Simulation summary

Crystal	Symmetry	Case	Theory	Surface energy [J/m²]
(0001)-oriented MoPt$_{3}$Pd$_{3}$ surface	P6$_{3}$/m	9.0 Å film	PET-OMAD-S (machine-learned potential)	1.85